Calculated properties

crystal & symmetry & theory & maximum refractive index n over all polarization directions & largest principal Born effective charge of Sc [e] \\
\hline
Cl$_{2}$I$_{3}$Sc & C2/c, No. 15 & derived from perturbation theory for the dielectric response (r2SCAN) & 2.72 & 4.45 \\